Calculated properties

Task: estimate the PBE0-D3(BJ) result for the gas-phase reaction Ti(SiH3)Cl3 → TiCl3 + SiH3.
Answer: r(Ti-Si), leaving ligand, reactant geometry 2.555 angstrom, total Wiberg-Mayer bond index to the leaving ligand 0.93, relaxed bond stiffness (inverse compliance) of the bond being cleaved 119 N/m, Bader charge of the leaving ligand in the reactant -0.09 e and unrelaxed electronic dissociation energy 173 kJ/mol

Task: estimate the r2SCAN+rVV10 result for a freestanding HfO₂ membrane with (001) faces and 6 cation layers, derived from the tetragonal P42/nmc polymorph (surface cell repeated 2 by 1, nothing adsorbed, indexed using cell edges of 3.6, 3.6 and 5.2 Å) (remark: this method missed its lab check; it may have no barrier to the lower form; only metastable).
Answer: expansion (+) or contraction (−) of the 1–2 cation layer spacing relative to bulk (numbering starts at the outermost layer, both faces averaged) 3.2 %, expansion (+) or contraction (−) of the 2–3 cation layer spacing relative to bulk (numbering starts at the outermost layer, both faces averaged) 0.8 % and expansion (+) or contraction (−) of the 3–4 cation layer spacing relative to bulk (numbering starts at the outermost layer, both faces averaged) 0.7 %

Task: estimate the ωB97X-D3(BJ) result for gaseous TiCl3(OMe) (name: trichloro(methoxo)titanium).
Answer: zero point energy (ZPE) 1.269 eV

Task: estimate the r²SCAN result for C_Si-Hᵢ in α-quartz SiO₂ (P3₂21, trigonal) (charge -1, C1 symmetry, local vibrational mode: the 4th highest of 6, in a phonon gap).
Answer: fraction of the mode's kinetic energy localized on the defect's C atom 0.28, mode kinetic energy fraction on O at 1.40 Å from the defect C atom (higher value of 2 such neighbors) 0.21, fraction of the mode's kinetic energy on an O atom 1.40 Å from the defect's C (smaller fraction of 2 such atoms) 0.18 and angle between the c axis and the displacement of the defect C atom 89 deg

Task: estimate the ωB97X-D3(BJ) result for gaseous SnMeCl⁻ (doublet, anion of: chloro(methyl)tin).
Answer: Hirshfeld charge of the tin atom -0.24 e, sum of Hirshfeld atomic charges over the CH3 ligand -0.32 e, Hirshfeld charge of the chlorine atom -0.45 e, Hirshfeld N_α − N_β for the Sn atom 0.88, Hirshfeld-partitioned spin population of the methyl fragment 0.07 and Hirshfeld N_α − N_β for the Cl atom 0.05

Task: estimate the r2SCAN molecular dynamics result for the recoil ejection of SiH from the surface of H-passivated Si(110) (one H per top-layer Si) (one run with SiH recoiling as a unit at an initial 10.53 eV along the outward normal, bound to the surface by 3 Si–Si bonds, its Si starting 1.22 Å below the uppermost atom, 1.25 nm² supercell at 0 K).
Answer: magnetic moment enclosed by the atom-centred spheres of the SiH at a simulation time of 76.14 fs 0.20 Bohr magnetons and magnetic moment enclosed by the atom-centred spheres of the SiH at a simulation time of 98.74 fs 0.23 Bohr magnetons

Q: What does PBE0-D3(BJ)//ωB97X-D3(BJ) give for gaseous Ge(hmds) (name: (bis(trimethylsilyl)amido)germanium) (remark: not checked against measurements)?
A: The vertical ionisation energy (VIE) is 6.11 eV, the first adiabatic ionization energy is 5.66 eV, the vertical electron affinity (VEA) is 0.51 eV, the adiabatic electron affinity is 0.87 eV and the VDE (anion) is 1.14 eV.

Task: estimate the CCSD(T)//ωB97X-D3(BJ) result for the gas-phase dissociation CF3CH2CF3 → CF3CHCF3 + H (parent molecule: 1,1,1,3,3,3-hexafluoropropane) (remark: not checked against measurements).
Answer: bond strength (BDE, 0 K) 4.51 eV